r²SCAN + spin-orbit coupling gives free holes in rock-salt tin(II) sulfide (remark: The undoped crystal's own electrons and holes change the coefficient by 10 μV/K or more up to 10¹⁹ per cm³ at 300 K, up to 10²⁰ at 600 K and up to 10²⁰ at 900 K, and the second set's often at heavier doping and lower temperature too. Those values, of which some even have their sign reversed, hang on the gap, and on giving electrons and holes the same relaxation time. r2SCAN usually makes a gap too narrow. HSE06 gives these bands a gap of 0.15 eV) a S at carrier concentration 1e+18 cm⁻³ and T = 900 K of -15 uV/K, a S at carrier concentration 1e+19 cm⁻³ and T = 900 K of 4 uV/K, a S at carrier concentration 1e+20 cm⁻³ and T = 900 K of 125 uV/K and a S at carrier concentration 1e+21 cm⁻³ and T = 900 K of 95 uV/K.
r²SCAN and HSE06 gives ZnMnCr4S8 [No. 216] a frequency of the strongest IR mode of 317 cm^-1, an integrated molar absorption coefficient of the strongest IR band of 2563 km/mol, a sum of IR intensities of 4128 km/mol and a maximum polar-mode LO frequency ωLO of 395 cm^-1.